Calculated properties

Compound  Symmetry  System  Theory  Remark  Result
AgYLaCa  P4mm, No. 99  -  PET-OMat-S (machine-learned potential)  -  volume per atom 31.4 Å^3/atom
BaCrNiAs2  I-4m2  +3.6% biaxial strain in the (100) plane, other dimensions held  r2SCAN meta-GGA  doubtful  magnetic moment per atom 0.40 μ_B/atom
vacancy-ordered double perovskite PtRb₂I₆  -  -  DFT (PBEsol)  without LO-TO splitting  highest-frequency Γ mode without LO–TO splitting 184 1/cm
CoCsS₂  Immm, No. 71  -  PET-OMat-S (machine-learned potential)  doubtful: it relaxed to a cell whose proportions differ from the given one's by over 8%  formation energy per atom -0.72 eV/atom